Computed values

Q: What does the study of doping limits (r²SCAN, against HSE06's band edges) give for β-Ge3N4 (P63/m)?
A: The CBM energy minus n-type Fermi-level pinning energy is -0.47 eV, the p-type pinning energy relative to the VBM is 0.34 eV and the larger of the n-type and p-type doping limits is 0.34 eV.

Q: What does the study of doping limits (r²SCAN+rVV10, against HSE06's band edges) give for MgCd2Te3 (Cc)?
A: The CBM energy minus n-type Fermi-level pinning energy is 0.00 eV and the p-type pinning energy relative to the VBM is 0.06 eV.

Q: What does the study of doping limits (r²SCAN, against HSE06's band edges) give for CaAuO$_2$ (C2/m)?
A: The CBM energy minus n-type Fermi-level pinning energy is 0.98 eV and the p-type pinning energy relative to the VBM is 1.24 eV.

Q: What does the study of doping limits (r²SCAN, against HSE06's band edges) give for Ba$_4$VN$_4$ (P-1)?
A: The CBM energy minus n-type Fermi-level pinning energy is -0.049 eV and the p-type pinning energy relative to the VBM is -0.57 eV.